DFT results

When Zr3FeZn2 (Cmmm) is calculated with r2SCAN meta-GGA, the Drude plasma energy ħΩ_p is 2.49 eV, the Fermi velocity vF (rms) is 2.84 ×10⁵ m/s, the bulk resistivity × electron mean free path is 24.3 ×10⁻¹⁶ Ω m², the minimum plasma energy ħω_p is 2.11 eV, the highest plasma frequency ωp in any direction is 2.72 eV and the best-axis ρλ is 20.2 ×10⁻¹⁶ Ω m².
When LaPd9Bi2 (P4/mmm, no. 123) is calculated with r2SCAN meta-GGA, the mean La Bader volume is 17.9 Å3, the mean Pd Bader volume is 17.3 Å3 and the mean Bi Bader volume is 19.0 Å3.